compound	space group	system	functional	remark	result
MgEr	Pm-3m	-	LDA (VWN)	-	mean density of states in a window of roughly ±0.2 eV centred on EF 5.957 states/eV per atom; ⟨vF⟩ 0.600 10⁵ m/s; spin polarization around the Fermi energy -85.09 %; largest atomic spin magnetic moment 2.348 μ_B
Sr2HfRuO6	C2/m	-	GGA-PBEsol	-	mean density of states in a window of roughly ±0.2 eV centred on EF 0.268 states/eV per atom; spin polarization around the Fermi energy -92.74 %; largest atomic spin magnetic moment 1.381 μ_B
ZrMoN2	P3m1	-	GGA-PBE	-	mean density of states in a window of roughly ±0.2 eV centred on EF 0.534 states/eV per atom
Sn4Ge5C	R3m	-	GGA-PBE	-	mean density of states in a window of roughly ±0.2 eV centred on EF 0.193 states/eV per atom
thallium (Tl)	P63/mmc	P = 3 GPa	GGA-PBE	-	mean density of states in a window of roughly ±0.2 eV centred on EF 0.423 states/eV per atom; ⟨vF⟩ 11.40 10⁵ m/s; direction-averaged ωp 7.944 eV; ωp (basal plane) 7.422 eV; Drude plasma energy ħω_p along the c axis 8.897 eV; bulk resistivity × MFP, directional mean 10.34 10⁻¹⁶ Ω m²
ZrNb4C2N3	R3m	biaxial ε∥ = +1.6%, (0001) plane	GGA-PBEsol	-	mean density of states in a window of roughly ±0.2 eV centred on EF 0.410 states/eV per atom; ΔE vs. the undeformed cell 7.989 meV per atom; avg. in-plane stress (+ = tension) 7.263 GPa
Mn2FePt	P4/mmm	same cell size and shape as Mn2FeNi	PBE+rVV10L	-	mean density of states in a window of roughly ±0.2 eV centred on EF 1.091 states/eV per atom; spin polarization around the Fermi energy 12.56 %; largest atomic spin magnetic moment 3.515 μ_B
Sr2TiNbO6	P4/mmm	under +1.5% shear between [110] and [001]	GGA-PBE	-	mean density of states in a window of roughly ±0.2 eV centred on EF 0.194 states/eV per atom
HgZrNSb	P3m1	-	GGA-PBEsol	doubtful	mean density of states in a window of roughly ±0.2 eV centred on EF 0.198 states/eV per atom
NbMoRu6	P4/mmm	biaxial ε∥ = +3%, (001) plane	r2SCAN meta-GGA	-	mean density of states in a window of roughly ±0.2 eV centred on EF 1.018 states/eV per atom; ΔE vs. the undeformed cell 29.59 meV per atom; avg. in-plane stress (+ = tension) 10.51 GPa
ordered Hf0.5Ti0.5Si2	Amm2	biaxial ε∥ = +3%, (001) plane	PW91	-	mean density of states in a window of roughly ±0.2 eV centred on EF 0.303 states/eV per atom; ΔE vs. the undeformed cell 24.30 meV per atom; avg. in-plane stress (+ = tension) 7.843 GPa
ordered Hf0.75Ti0.25N	Pm-3m	biaxial ε∥ = +1.5%, (001) plane	GGA-PBEsol	-	mean density of states in a window of roughly ±0.2 eV centred on EF 0.390 states/eV per atom
BaTa3O6	R3m	-	r2SCAN meta-GGA	-	mean density of states in a window of roughly ±0.2 eV centred on EF 0.317 states/eV per atom
Pd4Se	P-421c	+1.5% uniaxial strain parallel to [001]	r2SCAN meta-GGA	-	mean density of states in a window of roughly ±0.2 eV centred on EF 0.463 states/eV per atom; ΔE vs. the undeformed cell 0.837 meV per atom; uniaxial normal stress (compression negative) 1.052 GPa
TiMoCoAl	Pmmm	biaxial ε∥ = -1.5%, (010) plane	GGA-PBE	-	mean density of states in a window of roughly ±0.2 eV centred on EF 1.087 states/eV per atom; ⟨vF⟩ 2.955 10⁵ m/s; ΔE vs. the undeformed cell 6.204 meV per atom; avg. in-plane stress (+ = tension) -4.568 GPa
HfNi2Si2	I4/mmm	biaxial ε∥ = +2.4%, (001) plane	GGA-PBE	-	mean density of states in a window of roughly ±0.2 eV centred on EF 0.485 states/eV per atom; ΔE vs. the undeformed cell 9.623 meV per atom; avg. in-plane stress (+ = tension) 4.724 GPa
1T-niobium diselenide	-	-	DFT-LDA	-	mean density of states in a window of roughly ±0.2 eV centred on EF 0.553 states/eV per atom; ⟨vF⟩ 5.099 10⁵ m/s
Cu6PbSb	P4/mmm	-	GGA-PBEsol	-	mean density of states in a window of roughly ±0.2 eV centred on EF 0.293 states/eV per atom
ZrIr4In	F-43m	-	GGA-PBE	-	mean density of states in a window of roughly ±0.2 eV centred on EF 0.752 states/eV per atom
ordered Ta0.5Nb0.5Co3	P-6m2	+1.5% uniaxial strain parallel to [11-20]	GGA-PBEsol	-	mean density of states in a window of roughly ±0.2 eV centred on EF 0.997 states/eV per atom
MgAgAs-type LuAuSn	-	+1.6% uniaxial strain parallel to [001]	PW91	-	mean density of states in a window of roughly ±0.2 eV centred on EF 0.080 states/eV per atom
B2 NiAl	Pm-3m	+0.8% biaxial strain in the (110) plane	GGA-PBEsol	-	mean density of states in a window of roughly ±0.2 eV centred on EF 0.414 states/eV per atom; ⟨vF⟩ 7.354 10⁵ m/s; ΔE vs. the undeformed cell 1.490 meV per atom; avg. in-plane stress (+ = tension) 2.613 GPa
ordered NbS1.5Se0.5	-	atomically thin sheet	GGA-PBEsol	-	mean density of states in a window of roughly ±0.2 eV centred on EF 0.809 states/eV per atom
ordered Ta0.5Nb0.5STe	P-6m2	biaxial ε∥ = -1.5%, (0001) plane	DFT-LDA	-	mean density of states in a window of roughly ±0.2 eV centred on EF 0.915 states/eV per atom